CaBeO2 in I-42d, (110) surface; r²SCAN; γ_surf 0.64 J/m²
Mn2Pd4AlSn in P4/mmm; r²SCAN; calculated E_g 0.00 eV
ZrSi2 in Cmcm, temperature: 1600; PET-MAD corrected by r2SCAN, by classical dynamics; mean linear thermal expansion coefficient from 300 to 1600 K by molecular dynamics with a DFT-corrected potential 11.4 10⁻⁶/K
wolframite-type manganese molybdate in P2/c, #13; r²SCAN; surface energy of the most stable facet and termination 0.51 J/m²